Computed values

Compound	Symmetry	Case	Functional	Remark	Result
La5FeAg2 intermetallic	Pbam	(010) surface plane, 12.2 Å thin film	r2SCAN meta-GGA	doubtful: it includes the strain energy of another functional's geometry	surface energy σ 0.69 J/m²
Li6AsSb	P-6m2	(11-20) surface, 11.2 Å film	GGA-PBEsol	-	computed direct gap E_g,dir 0.775 eV
Pt3AgCu8 intermetallic	Pmmm	Au-on-Cu substitution (site 4 of 5), 1/32 substitution	GGA-PBEsol	-	substitutional energy 0.35 eV
rock-salt AgF	Fm-3m	(001) surface, 9.8 Å film	rev-vdW-DF2	doubtful: it includes the strain energy of another functional's geometry	surface energy σ 0.43 J/m²
Au7Al3 intermetallic	P63mc	-	HSE06 hybrid DFT	-	N(E) within ~0.4 eV of E_F 0.236 states/eV per atom
nickel platinum oxide (NiPtO3)	R-3	-	AM05	not the ground state	maximum site-projected spin moment 1.453 μB
CrSb3SeS7	R3m	-	rev-vdW-DF2	-	total magnetic moment per atom 0.13 μB/atom
BaPd3Ga4 intermetallic	P4/mmm	neutral Ga vacancy, 32-atom simulation cell, with respect to the elemental phases	r2SCAN meta-GGA	-	formation energy E_f 1.43 eV